{"compound": "missing O atom with H added, near the boundary of amorphous Al₂O₃ on amorphous InGa₃Zn₂O₈", "system": "0.8 Å deep in a-InGa₃Zn₂O₈, measured from interface 2", "method": "r2SCAN", "remark": "one site in one model; a lower structure may be missing; the passivant doesn't stay bonded at the defect; includes a wider rearrangement of the stack; not checked against measurements", "passivation reaction energy (negative if exothermic) exchanging atoms with H2 molecules (Fermi level at mid-gap of amorphous InGa3Zn2O8) [eV]": -1.51}
{"compound": "Ge on Ga's site with added H near the interface of amorphous SiO2 on amorphous InGaZnO4 (model 2)", "system": "4.1 Å into the amorphous InGaZnO4 from interface 1", "method": "r2SCAN", "remark": "one site in one model; not checked against measurements", "passivation reaction energy (negative if exothermic) exchanging atoms with H2 molecules (Fermi level at mid-gap of amorphous InGaZnO4) [eV]": -1.10}
{"compound": "W_In-H complex near the a-HfO₂/a-In₃GaZn₂O₈ interface", "system": "3.0 Å deep in a-In₃GaZn₂O₈, measured from interface 1", "method": "HISS", "remark": "one site in one model; the passivant doesn't stay bonded at the defect; not checked against measurements", "passivation reaction energy (negative if exothermic) exchanging atoms with H2 molecules (Fermi level at mid-gap of amorphous In3GaZn2O8) [eV]": -1.55}